Simulation summary

an O vacancy near the interface of nitrided SiO2 on 4H-SiC(11-20), 5.3 Å into the amorphous SiO2 from interface 1, at a site bonded to 2 Si, Fermi level at the VBM of 4H-SiC, against O2 molecules | HISS (remark: one site in one model; not checked against measurements) | ΔEf, charge state +2: 6.31 eV | ΔEf, charge state +1: 6.63 eV | ΔEf, charge state 0: 6.07 eV
extra O atom at an interstitial site near the amorphous HfO2/amorphous In3GaZn2O8 interface, on the a-In3GaZn2O8 side, 5.4 Å from interface 2, bonds: 2 O at charge +2, 2 In and 1 Zn at charge -2, Fermi level at the valence band maximum of a-In3GaZn2O8, chemical potential from O2 molecules | r²SCAN (remark: one site in one model; its depth differs with its charge; not checked against measurements) | ΔEf, charge state +2: 1.18 eV | ΔEf, charge state +1: 1.22 eV
CHCCHCHC adsorbed on Al-terminated Ni2Al3(10-11) | optB88-vdW//rev-vdW-DF2 (remark: the same calculation in rev-vdW-DF2 missed its lab check) | formation energy ΔEf with respect to gaseous CH4 and H2: 5.09 eV
Al(C2H5)3I on the Al/Cu-terminated η2-CuAl(001) surface, with a the longest and b the shortest cell axis | optB88-vdW//rev-vdW-DF2 (remark: the same calculation in rev-vdW-DF2 missed its lab check) | formation energy relative to Al(s), CH4(g), HI(g) and H2(g): 0.93 eV
one added water molecule (whole or as two hydroxyls) in amorphous Ga-Zn oxide (Ga:Zn = 5:1), at a site beside a void where it rests at charge 0 as a whole molecule, with O bonded to Ga at 2.14 Å, Fermi level at the conduction band minimum, against water vapour | HSE06 (relaxed in HSE06) (remark: a learned potential made the glass; not checked against measurements, and a related check on crystals missed; without dispersion; one site in one model) | ΔEf (charge 0): -0.10 eV
C(CH2CH3)(Si)CHCHCHCH ring adsorbed on Co/Si-terminated CoSi2(110) | rev-vdW-DF2 (remark: this method missed its lab check) | formation energy relative to CH4(g), SiH4(g) and H2(g): 5.83 eV
CH2 adsorbed on Mo(110) precovered with 1.1 PhMe per nm², 1.75 nm² surface supercell | RPBE//rev-vdW-DF2 (remark: the same calculation in rev-vdW-DF2 missed its lab check on clean surfaces) | formation energy ΔEf with respect to gaseous CH4 and H2: 0.72 eV
near-interface W vacancy in the amorphous HfO2/monolayer WSe2 stack, 3.2 Å into the monolayer WSe2 from interface 2, at a site bonded to 6 Se, Fermi level at the VBM of monolayer WSe2, against bcc W | HISS (remark: one site in one model; the carrier is trapped on other atoms nearby; a hybrid's energy for a metal is a doubtful reference; not checked against measurements) | ΔEf, charge state -1: 6.05 eV
Cu(P(CH3)3)Cp adsorbed on Al-terminated θ-CuAl2(001) precovered with 15.9 Al per nm², 1.83 nm² surface supercell | optB88-vdW//rev-vdW-DF2 (remark: the same calculation in rev-vdW-DF2 missed its lab check on clean surfaces) | formation energy (against Cu(P(CH3)3)Cp(g)): -2.09 eV | adsorption energy penalty vs. the clean surface (positive = weaker binding): -0.16 eV
SiH2I adsorbed on Si-terminated PtSi(011) (axes b < a < c) precovered with 3.8 CH3 per nm², 1.58 nm² surface supercell | RPBE//rev-vdW-DF2 (remark: the same calculation in rev-vdW-DF2 missed its lab check on clean surfaces) | formation energy relative to SiH4(g), HI(g) and H2(g): -1.11 eV | adsorption energy penalty vs. the clean surface (positive = weaker binding): 0.11 eV
SiH3SiH2SiH2 adsorbed on Co/Si-terminated CoSi(100) precovered with 1.9 (EtCp) per nm², 1.56 nm² surface supercell | RPBE//rev-vdW-DF2 (remark: the same calculation in rev-vdW-DF2 missed its lab check on clean surfaces) | formation energy ΔEf with respect to gaseous SiH4 and H2: -1.48 eV
oxygen interstitial (O_i) in a-In-Ga-Zn-O with In:Ga:Zn = 10:1:1, at a site where it rests at charge 0 as a peroxide ion, with O bonded to Ga at 1.86 Å, In at 2.40 Å, and O bonded to Zn at 2.19 Å, In at 2.20 Å, In at 2.22 Å, Fermi level at the conduction band minimum, against ½O2 | DD-PBE0 (remark: a learned potential made the glass; not checked against measurements, and a related check on crystals missed; one site in one model; a lower form exists) | ΔEf (charge -2): -1.44 eV
a-SnO2 containing one V_O, mean across sites, EF at CBM, reservoir ½O2 | r²SCAN (remark: a learned potential made the glass; not checked against measurements; some of its traps are shallow in r2SCAN, and may ionise in a larger cell; at some sites another trap is over 1 eV lower) | ΔEf (charge 0): 3.29 eV
interstitial O2 molecule in a-InGaO with In:Ga = 1:5, located by a void, where at net charge 0 it sits as triplet molecular O2, one end forming a 2.55 Å In–O bond and the other O free of metal bonds, electron chemical potential at the CBM, referred to gaseous O2 | HSE06 (remark: a learned potential made the glass; not checked against measurements, and a related check on crystals missed; without dispersion; one site in one model; includes a lasting rearrangement of the glass) | ΔEf (charge 0): 1.51 eV
Rh(C2H4)2 adsorbed on the AlCl-precovered (5.9 nm⁻²), Al/Rh-terminated RhAl(110) surface, 1.01 nm² surface supercell | optB88-vdW//rev-vdW-DF2 (remark: the same calculation in rev-vdW-DF2 missed its lab check on clean surfaces) | formation energy, ΔE_form, using solid Rh, CH4 gas and H2 gas as references: 2.65 eV | adsorption energy penalty vs. the clean surface (positive = weaker binding): -0.47 eV
O vacancy near the interface of HfO2/SiO2 on Si(001), 0.1 Å into the amorphous HfO2 from interface 3, the second interface of SiO2 with HfO2, at a site bonded to 2 Hf + 1 Si, Fermi level at the VBM of Si, against O2 molecules | HSE06 (remark: one site in one model; a lower structure may be missing; not checked against measurements) | ΔEf, charge state +2: 5.32 eV
oxygen interstitial (O_i) in a-In-Ga-Zn-O with In:Ga:Zn = 3:1:1, where, in charge state 0, a peroxide bond joins an O lying 1.99 Å from Zn and 2.18 Å from In to an O lying 2.15, 2.24 and 2.64 Å from three In atoms, EF at the conduction band bottom, referenced to half the energy of O2 | HSE06 (relaxed in HSE06) (remark: a learned potential made the glass; not checked against measurements, and a related check on crystals missed; one site in one model) | ΔEf (charge 0): 0.63 eV | ΔEf (charge -1): 0.64 eV
CH2OH adsorbed on Ru(0001) precovered with 1.3 dmbd per nm², 1.59 nm² cell, dmbd: 2,3-dimethylbutadiene | rev-vdW-DF2 (remark: this method missed its lab check on clean surfaces) | formation energy relative to CH4(g), H2O(g) and H2(g): 0.92 eV
CCHCH(O)CHCH ring adsorbed on Rh(100) | RPBE//rev-vdW-DF2 (remark: the same calculation in rev-vdW-DF2 missed its lab check) | formation energy relative to H2O(g), CH4(g) and H2(g): 7.48 eV
near-interface O interstitial in the m-HfO2(001)/a-SiO2 stack, 0.3 Å into the monoclinic HfO2 from interface 2, bonded to 2 O at charge +2, bonded to 2 Hf + 1 Si at charge -2, Fermi level at the VBM of monoclinic HfO2, against O2 molecules | HISS (remark: one site in one model; not checked against measurements) | ΔEf, charge state +2: -2.62 eV | ΔEf, charge state 0: 0.86 eV | ΔEf, charge state -1: 4.20 eV | ΔEf, charge state -2: 7.07 eV
Si vacancy near the SiO2 interface with fully relaxed (001)-oriented Si0.25Ge0.75, 2.4 Å inside Si0.25Ge0.75 measured from interface 1, 2 Ge + 2 Si first neighbours, Fermi energy at the top of the Si0.25Ge0.75 valence band, μ_Si referenced to Si | HISS (remark: one site in one model; the defect moves or rebonds away from this site; its rebonding leaves an atom further out short of a bond; not converged with the cell's size; not checked against measurements) | ΔEf, charge state -3: 5.90 eV | ΔEf, charge state -4: 7.13 eV
Ru(PF3)2 on Al/Ru-terminated RuAl(110) | RPBE//rev-vdW-DF2 (remark: the same calculation in rev-vdW-DF2 missed its lab check; a pose with a barely broken bond is lower; some starts fell apart, so it may be short-lived) | formation energy relative to Ru(s), HF(g), PH3(g) and H2(g): -2.93 eV
F dopant at the O site of amorphous In-Zn-O with cation ratio In:Zn = 1:2, at an O site originally bonded to Zn at 1.93 Å, Zn at 2.07 Å, Zn at 2.07 Å, Zn at 2.15 Å, Zn at 2.16 Å, Fermi level at the conduction band minimum, against ½F2 and ½O2 | HSE06 (relaxed in HSE06) (remark: a learned potential made the glass; not checked against measurements; one site in one model) | ΔEf (charge +1): -1.26 eV
AlH(CH3) adsorbed on the CO-precovered (6.6 nm⁻²), Al/Co-terminated CoAl(110) surface, 0.91 nm² surface supercell | RPBE//rev-vdW-DF2 (remark: the same calculation in rev-vdW-DF2 missed its lab check on clean surfaces) | E_f relative to Al(s) and CH4(g): -0.28 eV | adsorption energy penalty vs. the clean surface (positive = weaker binding): 0.84 eV